KNaWCl6 (F-43m) | SevenNet-0 (machine-learned potential) (remark: without LO-TO splitting) | maximum zone-center phonon frequency (no LO-TO splitting) 324 1/cm
tantalum tungsten carbide (TaWC2) (#156) | PBE | formation energy from the elements 0.26 eV/atom
LiAgGeO3 (#25), +0.5% uniaxial strain along [001] | PBE | theoretical minimum direct band gap 1.081 eV
ordered W0.5Mo0.5Si2 (#123) | r2SCAN | density of states within about 0.2 eV of the Fermi energy 0.074 states/eV per atom